amorphous In-Ga oxide (In:Ga = 1:5), O atom (bonded to 2 In and 1 Ga; 3.09 Å from the defect) at interstitial H (charge -1; as a hydroxyl; nearest metals Ga at 2.5 Å, In at 2.7 Å, Ga at 2.7 Å, Ga at 2.9 Å and Ga at 2.9 Å)
functional: HSE06 on r²SCAN geometries
remark: such values missed their lab check; a learned potential made the glass; metals trap two of the electrons, and in HSE06 such forms are almost never as stable as charge +1
quadrupole coupling C_Q of ¹⁷O: 6.14 MHz

amorphous Ga-Zn oxide (Ga:Zn = 5:1), O atom (bonded to 3 Ga; 2.65 Å from the defect) at an O vacancy (charge 0; the missing O was bonded to 3 Ga; nearest metals Ga at 1.3 Å, Ga at 1.4 Å, Ga at 3.0 Å, Ga at 3.2 Å and Ga at 3.5 Å)
functional: LAK on r²SCAN geometries
remark: such values missed their lab check; a learned potential made the glass; includes a lasting rearrangement of the glass
quadrupole coupling C_Q of ¹⁷O: 4.58 MHz